Computed values

Crystal  Space group  System  lab value  Theory  Remark  Electron effective mass [m_0]
Ga4Al2P5As  Pmm2, #25  -1% [010] uniaxial strain  -  r2SCAN meta-GGA  -  0.39
Ga5AlP6  P3m1, #156  -0.5% [1-100] uniaxial strain  -  GLLB-SC  doubtful  0.37
CSi3O8  C2/m, #12  -  -  r2SCAN meta-GGA  -  0.68
BiLaO3  Pmm2, #25  -  -  r2SCAN+rVV10  -  0.38
PbZn3Te4  P3m1, #156  -  -  DFT (PBE)  -  0.54
ordered YSc0.5Al0.5N2  I4/mmm, #139  -  -  DFT (PBE)  doubtful  0.25
ordered WSe1.5S0.5  -  two-dimensional crystal  -  PW91  doubtful  0.44
ordered In0.5Al0.5Sb  P-4m2, #115  +3% shear, axes [001] and [110]  -  DFT-LDA  -  0.04
ordered Sc0.5In0.5N  P-3m1, #164  -  -  DFT (PBEsol)  -  0.38
rhombohedral KNbO3  R3m  -0.5% uniaxial strain along [11-20]  -  RPBE  -  0.76
GeSe2  Ibam  -  -  PBE+D3  -  0.49
BaPbSn2O6  P4/mmm  on the lattice of BaPbTi2O6  -  DFT (PBEsol)  -  0.29
ordered Cs0.5Rb0.5H  P4/mmm, #123  -  -  DFT (PBE)  -  0.50
rutile TiO2  P42/mnm, #136  -1.6% [001] uniaxial strain  unstrained TiO2 (anatase, I41/amd): electron mass = 1 m_e (smallest effective mass, slightly oxygen-deficient)  DFT (PBE)  doubtful  0.84
Pb5Ge3O8  Cm, #8  at p = 1 GPa  -  GLLB-SC  -  0.45
ScTaO4  P-4m2, #115  -  -  DFT (PBEsol)  doubtful  0.65
InAlO3  R3c, #161  -  -  r2SCAN meta-GGA  -  0.30
zincospiroffite (Zn2Te3O8)  -  biaxial ε_∥ = +2%, (001) plane  -  LAK  doubtful  1.12
Ti2N2O  Cmc21, #36  -  -  rSCAN  -  0.91
WMo3S7Se  P3m1  -  -  DFT (PBEsol)  -  0.66
W2S3Te  Pmn21  -  -  DFT-LDA  -  0.44
B4N3P  Cm  +1.2% shear strain between [010] and [100]  -  GFN1-xTB (tight binding)  -  1.92
ZrSiC2  P63mc, #186  biaxial ε_∥ = -1%, (0001) plane  -  DFT (PBEsol)  -  0.44
Lu2Ge2O5  P-3m1  at 4.5 GPa  -  DFT (PBE)  -  0.36
ordered Al0.5Sc0.25In0.25N  P2/m, #10  -  -  SCAN  doubtful  0.58
Mg4As2Te  P-6m2, #187  -  -  DFT (PBEsol)  -  0.12
vacancy-ordered double perovskite Cs2SnCl6  Fm-3m  -1.2% biaxial strain in the (001) plane  -  vdW-DF-cx  -  0.52
ordered Sc0.4In0.4Al0.2N  C2/m, #12  -  -  DFT (PBEsol)  -  0.51
ordered Mg0.5Zn0.5SiO3  Pmc21, #26  -  -  DFT-LDA  -  0.36
ZnNi3O4  R-3m, #166  -  -  mBJ  -  0.36
InGa2N3  Cm, #8  biaxial ε_∥ = +1%, (100) plane  -  DFT (PBE)  -  0.06
ordered GeS0.25Se0.5Te0.25  Pm, #6  -0.5% [010] uniaxial strain  -  DFT-LDA  doubtful  0.24